## bare W(110), reaction [C4H9S]* + Al(iBu)3 → iBu* + [C4H9S]Al(iBu)2 (Al(iBu)3 = triisobutylaluminium) at a full inhibitor layer of butanethiol (bound by BuSH → C4H9S* + ½ H2; 6.1 per nm²), less one molecule per cell,, 1.48 nm² cell
optB88-vdW//r2SCAN+rVV10 results
remark: not checked against measurements; from a constrained structure, not a true saddle; the reference layer relaxed to a lower form
energy of the transition state with respect to the separated reactants: 3.74 eV
activation barrier from the adsorbed state: 4.76 eV